monoclinic Ni₈As₂P (space group C2/m, no. 12), biaxially strained by -0.8% in the (001) plane | PBEsol | mean density of states in a window of roughly ±0.4 eV centred on EF 0.567 states/eV per atom | strain energy Es 1.096 meV atom⁻¹ | mean in-plane normal stress in the tension-positive convention -1.986 GPa
TaCoPtAl5 (space group Pmm2) | r²SCAN+rVV10 | E_f -0.46 eV per atom
tetragonal HfCa₂S₂Se₂ (space group I4/mmm, no. 139) | HSE06 | computed energy band gap 0.83 eV
C10H6Cl2N2S2 (space group P-1), at 2 GPa | r²SCAN+D3(BJ) | me* 0.80 m_0
LaRhPdSbAs (space group P4/nmm) | WC (remark: doubtful: it includes the strain energy of another functional's geometry) | E_f -0.99 eV per atom
cubic MoFe₃ (space group Pm3̄n, no. 223) | r2SCAN (remark: doubtful) | K0 199 GPa
orthorhombic TaLaO₄ (space group Cmc2₁, no. 36), shear strain of +2.25% between the [001] and [100] directions | r2SCAN (remark: doubtful) | orientationally averaged effective hole mass (harmonic average) 2.581 m_0
hexagonal NiTiGe (space group P6̄2m, no. 189), at 10 GPa | r2SCAN | unit cell dimension a 6.100 Å | c-axis lattice parameter 3.637 Å | ρ_calc 7.617 g/cc | avg. NN distance rNN 2.419 Å | minimum first-shell coordination distance d_min of Ni 2.336 Å | longest Ni bond length in the first coordination shell 2.892 Å [measured: NiTiGe (NiTiSi type, Pnma) at ambient pressure: density 7.11 g/cm³ (293 K, X-ray density, X-ray diffraction)]
orthorhombic Ru₅Cu₃Ni (space group Imm2, no. 44) | r2SCAN | mean density of states in a window of roughly ±0.2 eV centred on EF 0.933 states/eV per atom
TiIr (space group P4/mmm), -1.6% uniaxial strain along [110] | r2SCAN | computed energy band gap 0.00 eV [measured: unstrained TiIr (phase not stated): band gap 0 eV (a metal, no gap)]
trigonal InAl₅As₄Bi₂ (space group P3m1, no. 156) | r2SCAN | E_f -0.31 eV per atom
trigonal CrAgRb₂I₆ (space group P3̄m1, no. 164) | r2SCAN | atomic volume 40.5 Å3/atom
tetragonal Pt₂CoSc₃ (space group P4/mmm, no. 123), biaxially strained by +1.5% in the (001) plane, cell otherwise fixed | SCAN (remark: doubtful) | magnetization M 0.15 μB/atom
ScTa2Al4 (space group I4/mmm) | HSE06 | computed energy band gap 0.00 eV
tetragonal GaAu₄Eu₂Ge₃ (space group P4̄m2, no. 115) | PBEsol | E_f -0.60 eV per atom
tetragonal VHf₈ (space group I4/mmm, no. 139) | MACE-MPA-0 (machine-learned potential) | atomic volume 21.6 Å3/atom
monoclinic Ca₄H₆BrCl (space group C2/m, no. 12), -1.5% [010] uniaxial strain | r2SCAN | orientationally averaged effective hole mass (harmonic average) 0.273 m_0 | strain energy Es 0.825 meV atom⁻¹ | uniaxial tensile stress (negative in compression) -1.098 GPa
trigonal IrRuMoO₆ (space group P3m1, no. 156), biaxially strained by -3.6% in the (0001) plane | LDA | magnetization M 0.15 μB/atom
trigonal Sn₃SSe₃Te₂ (space group P3m1, no. 156), P3m1 site ordering, fraction of unlike pairs = 0% | r²SCAN+rVV10 (remark: doubtful: it includes the strain energy of another functional's geometry) | E_f -0.33 eV per atom
C34H24Te2 (space group C2/c) | LDA | atomic volume 9.5 Å3/atom
trigonal Re₂Mo₂S₅Te₃ (space group P3m1, no. 156) | HSE06+D3(BJ) | computed energy band gap 0.00 eV
rhombohedral Y₃La₅Sb₈ (space group R3̄m, no. 166) | PET-OMAD-S (machine-learned potential) | K0 54 GPa
tetragonal ZrFeMnGe₂ (space group I4̄m2, no. 119) | PBEsol+DMFT | largest lasting magnetic moment of any d shell in the paramagnetic regime 2.574 μB | largest instantaneous d-shell moment m_inst 2.952 μB
tetragonal Ru₂MoNb₃ (space group P4/mmm, no. 123), +1.5% [001] uniaxial strain | rVV10 (remark: doubtful: the k-mesh, or the interpolation on it, may be too coarse) | mean density of states in a window of roughly ±0.2 eV centred on EF 0.867 states/eV per atom